Calculations on Rh₂SnP [P2₁/c] with r2SCAN yield a worst-axis resistivity scaling figure of merit ρ0 × λ of 146 ×10⁻¹⁶ Ω m².
Calculations on Mg3GaSn2 [Cmmm] with r2SCAN yield a worst-axis resistivity scaling figure of merit ρ0 × λ of 12.3 ×10⁻¹⁶ Ω m².